- ScLa<sub>2</sub>BC<sub>3</sub> (P4/mmm, tetragonal): r²SCAN formation enthalpy -0.33 eV atom⁻¹
- K2Lu2CuO5 (P-3m1): r2SCAN+rVV10 formation enthalpy -2.54 eV atom⁻¹
- MnAg<sub>2</sub>F<sub>6</sub> (P-3m1, trigonal): GGA-PBE formation enthalpy -1.76 eV atom⁻¹
- larnite (dicalcium silicate): r²SCAN formation enthalpy -3.31 eV atom⁻¹ [experimental value: formation enthalpy = -2255 kJ/mol (β (larnite), 298.15 K)]
- Cs4TaS4Cl (Pmc2_1): r²SCAN formation enthalpy -1.62 eV atom⁻¹
- RuFeSr<sub>2</sub>O<sub>6</sub> (I4/mmm, tetragonal): r²SCAN formation enthalpy -2.22 eV atom⁻¹
- Zn<sub>6</sub>Cu<sub>11</sub>La<sub>2</sub> (R-3m, rhombohedral): r²SCAN formation enthalpy -0.17 eV atom⁻¹
- NbTiSi (P-62m, hexagonal): GGA-PBE formation enthalpy -0.55 eV atom⁻¹
- ZrHfSr<sub>2</sub>O<sub>6</sub> (I4/m, tetragonal): r²SCAN formation enthalpy -3.61 eV atom⁻¹
- Au<sub>2</sub>CaSrGe<sub>2</sub> (P-6m2, hexagonal): r²SCAN formation enthalpy -0.77 eV atom⁻¹
- AgCrF6 (P-1): r2SCAN+U formation enthalpy -2.16 eV atom⁻¹
- TiTeSe (P2<sub>1</sub>/m, monoclinic): r2SCAN+D4 formation enthalpy -1.07 eV atom⁻¹